First-principles data

formula	method	electron barrier [eV]
Ca on 2-plane MgS on InP(110)	r2SCAN	-0.305
Pt/ZnS(2 ML)/Ge(110)	r2SCAN	0.872
Lu3Si5/Si interface at a doping concentration of 3 × 10²⁰ cm⁻³	PBEsol interface lineup with HSE06 bulk band edges including spin-orbit coupling	0.331
Au on 1-plane MgSe on InP(110)	r2SCAN	0.850